First-principles data

An In atom (bonded to 6 O; 2.75 Å from the defect) at interstitial H (charge +1; as a hydroxyl; nearest metals In at 2.4 Å, In at 2.7 Å, In at 2.8 Å, In at 2.9 Å and In at 3.7 Å) in amorphous In2O3 (a-In2O3) was studied in DFT-r2SCAN (remark: such values missed their lab check, which had only other elements; a learned potential made the glass), where its QCC C_Q for In-115 equals 179 MHz and its ηQ equals 0.88. Within LAK on r²SCAN geometries, an In atom (bonded to 6 O; 3.28 Å from the defect) at interstitial H (charge -1; as a hydroxyl; nearest metals In at 2.6 Å, In at 2.7 Å, In at 2.8 Å, Zn at 3.2 Å and In at 3.2 Å) in amorphous In-Ga-Zn oxide (In:Ga:Zn = 4:1:1) (remark: such values missed their lab check, which had only other elements; a learned potential made the glass; it may ionize in a larger cell; metals trap two of the electrons, and in HSE06 such forms are almost never as stable as charge +1) is found to have a QCC C_Q for In-115 of 136 MHz.